## Th6Sb3AsP2 (space group C2/m)
r2SCAN+rVV10 results
electrons per atom (filled shells, Th 6d): 2.7
electrons per atom (filled shells, Th 5f): 0.5
band centre from the Fermi level (filled shells, Th 5f): -1.86 eV
electrons per atom (filled shells, Sb 5s): 1.4
band centre from the Fermi level (filled shells, Sb 5s): -9.43 eV
electrons per atom (filled shells, Sb 5p): 3.6

## Sn3MnSr4O12 (space group Im-3m)
r2SCAN+U results
net magnetic moment: 0.0 μB per atom

## NpSc2PbO8 (space group Cmmm)
r2SCAN results
sizes of spin moments (with spin-orbit coupling, Np): 0.93 μB

## CuNiTi2 (space group Pmm2)
r2SCAN results
formation energy: -0.2 eV per atom

## Pu2Cl2F3 (space group C2/m)
r2SCAN+U results
nearest neighbours (Pu–F): 2.42 Å
nearest neighbours (Pu–Cl): 2.93 Å

## RbGd2Ag3Te5 (space group Cmcm)
HSE06 results
calculated band gap: 1.5 eV

## CsRbNaP (space group P-3m1)
r2SCAN+rVV10 results
electron mass (in the ab plane): 0.19 m_e
electron mass (along c): 0.26 m_e

## YAgAl (space group P-62m)
r2SCAN results
nearest neighbours (Ag–Al): 2.71 Å
nearest neighbours (Y–Ag): 3.00 Å

## Pu2CaB10O19 (space group C2)
r2SCAN results
energy above hull: 0.0 meV/atom
cohesive energy: 6.74 eV/atom
density: 4.83 g/cm³
formation energy with spin-orbit coupling: -2.847 eV/atom

## Sr2Cu3AgSb4 (space group P-4m2), 121Sb Mössbauer spectrum
r2SCAN results
mean isomer shift against InSb: 0.17 mm/s

## AgPdMg4La2 (space group Amm2)
r2SCAN results
elastic constant (C44): 24.6 GPa
elastic constant (C55): 27.4 GPa
elastic constant (C66): 45.3 GPa

## PdIrLa2P2 (space group P-6m2)
r2SCAN results
remark: metallic, and in good metals electrons carry most of the heat
bulk over shear modulus: 2.75
longitudinal sound speed: 4.60 km/s
transverse sound speed: 2.28 km/s
mean sound speed: 2.56 km/s
Debye temperature: 276 K
minimum lattice thermal conductivity: 0.67 W/(m K)

## W4Mn4La3Sr5O24 (space group P1)
HSE06 results
calculated band gap: 1.1 eV

## Cs2PbCl4 (space group I4/mmm)
r2SCAN+rVV10 results
energy above hull: 31 meV/atom
cohesive energy: 3.37 eV/atom
density: 3.79 g/cm³
formation energy with spin-orbit coupling: -1.907 eV/atom

## C16H12F3NO4 (space group P-1)
r2SCAN+rVV10 results
energy above hull: 245 meV/atom
cohesive energy: 5.17 eV/atom
density: 1.68 g/cm³

## La3TiO4Cl5 (space group Pnma)
r2SCAN results
mean Bader basin volume (La): 19.4 Å³
mean Bader basin volume (Ti): 7.6 Å³
mean Bader basin volume (O): 13.7 Å³
mean Bader basin volume (Cl): 26.5 Å³

## Zr6AlN (space group R-3)
r2SCAN results
mean Bader charge (Zr): 0.54 e
mean Bader charge (Al): -1.24 e
mean Bader charge (N): -2.03 e

## Zr4ScN5 (space group I4/m)
r2SCAN results
interband ε2 (0.5 eV): 81
interband ε2 (0.75 eV): 25
interband ε2 (1 eV): 8.0
interband ε2 (1.25 eV): 3.6
interband ε2 (1.5 eV): 1.9
interband ε2 (2 eV): 0.76

## Co5W (space group P-62m)
r2SCAN results
electrons per atom (filled shells, W 5d): 5.1
band centre from the Fermi level (filled shells, W 5d): -3.39 eV
electrons per atom (filled shells, Co 3d): 7.8
band centre from the Fermi level (filled shells, Co 3d): -2.45 eV

## NiAl (nickel monoaluminide) (space group C2/m)
r2SCAN results
absorption of a small sphere in water (400 to 700 nm): 23 μm²/μm³
absorption of a small sphere in water (700 to 1350 nm): 6.0 μm²/μm³

## SnB12H12 (space group C2/c)
r2SCAN shifted to the HSE06 gap results
refractive index at long wavelengths: 1.98
electronic permittivity: 3.93
refractive index at 589 nm: 2.04
birefringence at long wavelengths: 0.067
birefringence at 589 nm: 0.074
Abbe number: 22

## ordered HfSe1.5S1.5 (space group Pm)
r2SCAN+rVV10 results
shear modulus: 23.1 GPa
Young's modulus: 58.0 GPa
Poisson ratio: 0.25
density: 6.39 g/cm³
hydrostatic bulk modulus: 34.5 GPa
universal anisotropy index: 3.1

## RhBaSb (space group P21/c)
r2SCAN+rVV10 results
mean interband ε2 from 800 to 2500 nm: 25

## RhBa3O5 (space group P4/mbm)
r2SCAN results
hole mass (in the ab plane): 1.0 m_e
hole mass (along c): 32 m_e

## Nb14TaSb (space group P4/mmm)
r2SCAN results
nearest neighbours (Nb–Nb): 2.82 Å
nearest neighbours (Ta–Nb): 2.86 Å
nearest neighbours (Nb–Sb): 2.93 Å

## Ra3MgNb2O9 (space group P-3m1)
r2SCAN results
field gradient Vzz (Mg): -0.105 ×10²¹ V/m²
field gradient's asymmetry (Mg): 0.00
quadrupole coupling size (Mg): 0.505 MHz
highest NQR line (Mg): 0.151 MHz
field gradient Vzz (Nb): 0.88 ×10²¹ V/m²
field gradient's asymmetry (Nb): 0.00

## FeAs4F18 (space group P21/c)
r2SCAN+U+rVV10 results
bulk modulus: 19 GPa

## Pd2Mg2Sc (space group C2/m)
r2SCAN results
states at the Fermi level: 0.35 per eV per atom

## InBiSe2 (space group R3m)
r2SCAN+rVV10 shifted to the HSE06 gap results
refractive index at 589 nm (across c): 4.99
refractive index at 589 nm (along c): 4.94

## Tl2BeSnF6 (space group P1)
r2SCAN results
field gradient Vzz (Be): -0.162 ×10²¹ V/m²
field gradient's asymmetry (Be): 0.37
quadrupole coupling size (Be): 0.207 MHz
highest NQR line (Be): 0.106 MHz
field gradient Vzz (Sn): -26.9 ×10²¹ V/m²
field gradient's asymmetry (Sn): 0.41

## Ca5Sb3 (space group P63/mcm)
r2SCAN+rVV10 results
net magnetic moment: 0.1 μB per atom

## CuGeF5 (space group Immm)
r2SCAN results
formation energy: -2.2 eV per atom